crystal & system & method & remark & initial-state O 1s core-level binding energy shift relative to the O average in the defect-free film [eV] & initial-state chemical shift of the O 1s XPS binding energy from the same atom's defect-free value [eV] \\
\hline
low-density non-crystalline InGaZnO$_{4}$ (mass density 4.75 g/cm³) & O atom (bonded to 1 In and 3 Zn; 3.04 Å from the defect) at an O vacancy (charge +2; the missing O was bonded to 1 Ga and 2 Zn; nearest metals Ga at 2.5 Å, Zn at 2.8 Å, Zn at 2.9 Å, In at 3.0 Å and Ga at 3.7 Å) & DFT (r2SCAN) & not checked against measurements; a learned potential made the glass; without the cell's charged background, about 0.2 eV higher per unit of positive charge; with the core hole its sign may differ & 0.63 & 0.59 \\